Simulation summary

r2SCAN meta-GGA run on amorphous InGaZnO4 (a-InGaZnO4), Ga atom (bonded to 4 O; 2.54 Å from the defect) at an O vacancy holding two H (charge +2; as one H on metal and a hydroxyl; the missing O was bonded to 3 In and 1 Ga; nearest metals In at 2.1 Å, In at 2.2 Å, Ga at 2.3 Å, In at 2.4 Å and Ga at 3.4 Å) (remark: not checked against measurements; a learned potential made the glass; without the cell's charged background, about 0.2 eV higher per unit of positive charge; with the core hole its sign may differ) finished: initial-state Ga 1s binding-energy shift (relative to its element's mean in the defect-free film) = 0.25 eV, initial-state Ga 1s binding-energy shift (relative to the same atom without the defect) = 0.34 eV